Computed values

Pb4AsI5 in P-1, neutral Pb vacancy (next to 1 As and 5 I), 30-atom cell by r2SCAN -> average outward relaxation of the first-neighbor shell around the defect -0.032 Å, largest displacement magnitude among host-lattice atoms 0.196 Å
YCu4Ga intermetallic in #65, neutral point defect Ga_Cu (8-fold site), 36 atoms per supercell by HSE06 -> density of states within about 0.4 eV of the Fermi energy 0.366 states/eV per atom
MnGa2S4 (manganese thiogallate) in #160, two-dimensional structure, 2-layer-thick film by rev-vdW-DF2 -> density of states within about 0.2 eV of the Fermi energy 0.314 states/eV per atom, spin polarization near the Fermi level -0.51 %, largest single-site spin moment (m_max) 3.867 μ_B
TaPd2Cu intermetallic in #139, (100) facet, 5.8 Å thin film by HSE06 -> work function 4.77 eV
Zr5S8 in C2/m, neutral Zr vacancy (site 2 of 3), 26-atom cell by PBEsol -> density of states within about 0.4 eV of the Fermi energy 0.326 states/eV per atom
Rh3NiPt3 in Cmcm by PBEsol -> volume 13.8 Å3/atom
Fe13Ge3 in Pm-3m, Bi substituting for Fe (site 2 of 4), 1 in 26 by r2SCAN -> substitution energy 2.76 eV
Ni4Cu3Al7 in Amm2, Ge substituting for Al (site 2 of 7), 7.14% Ge by r2SCAN -> density of states within about 0.4 eV of the Fermi energy 0.274 states/eV per atom
barium strontium rhodium oxide BaSr2RhO5 in #71 by HSE06 (remark: doubtful: it includes the strain energy of another functional's geometry) -> heat of formation -2.18 eV atom⁻¹
titanium molybdenum aluminum carbide Ti3Mo2Al2C3 in #160, neutral point defect V_Al (next to 6 Al and 6 Ti), 40 atoms per supercell by r2SCAN -> average outward relaxation of the first-neighbor shell around the defect -0.005 Å, largest displacement magnitude among host-lattice atoms 0.046 Å
Hf3Rh2In3 intermetallic in #189, point defect Fe_Rh, on 1 of 6 sublattice sites by PBEsol (remark: doubtful) -> substitution energy 1.13 eV
MoSi2-type CuZr2(110) surface, 4.5 Å thin film by r2SCAN -> surface formation energy 1.78 J/m2